[PBEsol+U] TiVO4 (Pmc21), +0.75% biaxial strain in the (001) plane: largest atomic spin magnetic moment = 1.075 Bohr magnetons
[EAM (force field)] W4Ag (I4/m): isotropic shear modulus μ (Hill approximation) = 120.5 GPa, polycrystalline Young's modulus (Hill) = 312.1 GPa, elastic constant C11 = 403.8 GPa, elastic constant C12 = 160.0 GPa, elastic constant C13 = 185.7 GPa, elastic constant C33 = 418.9 GPa
[MACE-MPA-0 (machine-learned potential)] Dy2IrRu3Si4 (C222): formation enthalpy = -1.0 eV/atom
[PBEsol] Zn₂SnPbAs₄ (Ama2): mean atomic volume = 26 A^3/atom
[PBEsol] Gd₃Cd₇ (Cmmm): polycrystalline longitudinal elastic wave velocity vl = 3.179 km/s, S-wave velocity of the polycrystalline material = 1.593 km/s, ΘD (elastic) = 187.0 K
[PBEsol] Yb2O2Se (P-3m1), at 3 GPa (remark: doubtful): electron band mass = 0.41 m₀
[HSE06+D3(BJ)] TaMo₃SSe₇ (Pm) (remark: doubtful: it includes the strain energy of another functional's geometry): formation enthalpy = -0.8 eV/atom
[PET-OMat-S (machine-learned potential)] Hf₂Co₃Si₄ (P-3m1): mean atomic volume = 15 A^3/atom
[PBEsol] kesterite Ag₂ZnSiS₄: hole effective mass (harmonic mean over directions) = 0.916 m₀
[LDA] NbCo₂Si (Fm-3m): calculated bandgap = 0.0 eV
[rev-vdW-DF2] ordered MoOI₀.₅Cl₃.₅ (P1), -0.75% (100) biaxial strain (remark: doubtful): hole effective mass (harmonic mean over directions) = 2.023 m₀
[PBEsol] B₆NP₅ (Pmm2) (remark: doubtful): one-third of the trace of the high-frequency dielectric tensor = 9.227, mean long-wavelength refractive index = 3.038
[LDA] CuAl8 (I4/mmm), +2% biaxial strain in the (001) plane, other dimensions held: density of states N(E) averaged over approximately EF ± 0.2 eV = 0.345 states/eV per atom
[PBEsol] LuScCu₂O₂Se₂ (P4mm) (remark: doubtful): hole effective mass (harmonic mean over directions) = 0.475 m₀
[HSE06+D3] SnPt4S3Se7 (P3m1), -1.5% biaxial strain in the (0001) plane: calculated bandgap = 0.9 eV
[v2-sregTM] MnGa₂SbO₈ (Cmmm): calculated bandgap = 0.0 eV